r²SCAN run on H at an interstitial site in amorphous In-Ga-Sn oxide (In:Ga:Sn = 1:1:1 at. ratio) (remark: a learned potential made the glass; not checked against measurements; some of its traps are shallow in r2SCAN, and may ionise in a larger cell) finished: σ[E(OH + 2 adjacent trapped e⁻) − E(hydride)] across sites for q = -1 = 0.20 eV
HISS run on H interstitial in amorphous In-Sn-O (In:Sn = 9:1) (remark: a learned potential made the glass; not checked against measurements; some of its traps are shallow in r2SCAN, and may ionise in a larger cell) finished: σ[E(OH + 2 adjacent trapped e⁻) − E(hydride)] across sites for q = -1 = 0.79 eV